Q: What does RPBE give for the (111) twin boundary of MnP-structure NiSi doped with C on an interstitial site (one solute per 1.14 nm² of boundary area) (remark: not checked against measurements)?
A: The segregation energy from an interstitial site in bulk NiSi (negative if bound) (most stable site) is -1.47 eV.